Computed values

1. Sr₂PtIn₆(101̄0) surface (P3̄m1), 11.2 Å film: PBEsol surface energy 0.6 J/m²
2. ZrCo₄Ge₆(0 0 1) surface (I4̄2m), 12.8 Å film: LDA (remark: doubtful: it includes the strain energy of another functional's geometry) surface energy 1.7 J/m²
3. Sb3Te2 (R-3m), (11-20) surface, 10.5 Å film: LDA (remark: doubtful: it includes the strain energy of another functional's geometry) surface energy 0.5 J/m²
4. RuIrPd(112̄0) surface (P3m1), 6.8 Å film: HSE06 (remark: doubtful: it includes the strain energy of another functional's geometry) surface energy 2.7 J/m²